Computed values

the reaction CCH2CH2C* → CCH2CHC* + H* on Ru(0001)
functional: r2SCAN+rVV10//rev-vdW-DF2
remark: the same calculation in rev-vdW-DF2 missed its lab check
forward barrier Ea,fwd, referenced to the adsorbed reactant: 0.45 eV

reaction Mo((CH3)3CN)2(N(CH3)2)2* → Mo(CH3C(CH2)(CH3)N)((CH3)3CN)(N(CH3)2)2* + H* on Mo(110) precovered with 4.6 O per nm², 1.75 nm² of surface per periodic cell
functional: RPBE//rev-vdW-DF2
remark: the reactant is unbound in this method, so this means little
forward barrier Ea,fwd, referenced to the adsorbed reactant: 1.34 eV

reaction Rh(cyclo[CH2CH2CHCHCH2CHCHCH])(Cp)* → Rh(Cp)* + cyclo[CH2CH2CHCHCH2CHCHCH]* on Rh(211)
functional: r2SCAN+rVV10//rev-vdW-DF2
remark: the same calculation in rev-vdW-DF2 missed its lab check; the barrier may be far too high, as the path may not begin at the reactant's lowest pose; the slab's lower magnetic state isn't used
forward barrier Ea,fwd, referenced to the adsorbed reactant: 0.94 eV